compound, symmetry, system, theory, min. optical phonon freq. at Γ (imag. as negative) [cm⁻¹]
triclinic C17H10N5O8Se4, P-1, -, rVV10, 22.81
tetragonal CoPt4Ni3, I4/mmm, -, EAM (force field), 78.53
rhombohedral Ag5Ge, R32, -, r2SCAN meta-GGA, 52.50
YNbSe4, I41/a, -, MACE-MPA-0+D3(BJ) (machine-learned potential), -37.93
orthorhombic TaMo7, Immm, -, EAM (force field), 98.61
monoclinic Ca2SrAl2As4, C2/m, -, PET-MAD-S 1.6 (machine-learned potential), 74.80
Zr4Co4AlIn, C2/m, -, MACE-MPA-0 (machine-learned potential), 71.51
monoclinic Sc6YGaN8, C2, -, PET-OMAD-S (machine-learned potential), 82.59
monoclinic Fe3Ni7, C2/m, -, PET-OMat-S (machine-learned potential), 121.2
tetragonal URhGa5, P4/mmm, +1.6% uniaxial strain along [100], r2SCAN meta-GGA, 96.36
orthorhombic Rh3NiAl6, Amm2, -, PET-OMat-S (machine-learned potential), 63.48
TiPt3Au2, Cmmm, -, EAM (force field), 60.99
rhombohedral PdAg6, R-3m, -, EAM (force field), 67.47
orthorhombic TaMoIrRh, Pmmm, -, HSE06 hybrid DFT, 116.3
tetragonal NaLaHf2O6, P4/mmm, -, MACE-MPA-0 (machine-learned potential), -71.82
Mn2Ta2CSi2, I4/mmm, -, PET-OMat-S (machine-learned potential), 41.22